We ran PBEsol on the (100) facet of indium bismuthide (InBi) (#129) (d$_{slab}$ = 9.8 Å) and found that its surface energy per unit area is 0.49 J/m².
We ran r2SCAN on the (010) surface of In4GaAlN6 (Cm) (5.1 Å film) and found that its conduction band minimum below the vacuum level is 4.38 eV.
When the (001) facet of tantalum disilicide (TaSi$_{2}$) (#139) (d$_{slab}$ = 16.3 Å) is calculated with PBE (remark: doubtful: it includes the strain energy of another functional's geometry), the surface energy per unit area is 1.92 J/m².
We ran PBE+D3(BJ) on a bismuth-for-selenium substitution (Bi$_\text{Se}$) (site 2 of 3) in Mo$_{2}$Se$_{3}$Te (#156) (1 out of 12) (remark: doubtful) and found that its total spin magnetic moment of the cell is 0.263 Bohr magnetons and its maximum local spin moment is 0.038 Bohr magnetons.
When a (11-20)-oriented Ca$_{3}$SSe$_{2}$ surface (#187) (d$_{slab}$ = 6.1 Å) is calculated with revPBE+D3(BJ) (remark: doubtful: it includes the strain energy of another functional's geometry), the surface energy per unit area is 1.09 J/m².
We ran RPBE on sodium silver palladium hydride (NaAgPdH$_{4}$) (#119) and found that its volume per atom is 12.4 Å^3/atom.
When a (001) film of MgPt2Al (about 10 Å thick (on the ordered crystal's own axes), with Cd for the outermost Mg) is calculated with r2SCAN, the work function Φ is 4.36 eV.
We ran PET-OMat-S (machine-learned potential) on ZnIn$_{2}$Te$_{2}$Se$_{2}$ (#42) and found that its bulk modulus B$_{0}$ is 27 GPa.